{"compound": "SrMgAu", "space_group": "Pnma, orthorhombic", "system": "(001) surface, 17.8 Å thick film", "method": "r²SCAN", "mean distance to the closest neighbouring atom [Å]": 2.936, "geometric slab thickness excluding atomic radii [Å]": 16.89, "separation of the closest pair of atoms [Å]": 2.715}
{"compound": "V3PN", "space_group": "Cmcm, orthorhombic", "method": "PBEsol+DMFT", "largest long-lived d-shell local moment in the paramagnetic state [Bohr magnetons]": 0.212, "maximum equal-time d-shell moment [Bohr magnetons]": 1.838, "quasiparticle mass enhancement 1/Z": 1.311}
{"compound": "La2RuPt3P4", "space_group": "P-4m2", "system": "neutral P interstitial, 30-atom cell, from the pure elements", "method": "OFR2", "remark": "doubtful: it includes the strain energy of another functional's geometry", "formation energy [eV]": 1.42}
{"compound": "MnP4", "space_group": "Cc", "system": "Sn substituting for P (site 8 of 8), 1 in 32", "method": "r²SCAN", "remark": "doubtful", "substitution energy E_sub [eV]": 2.45}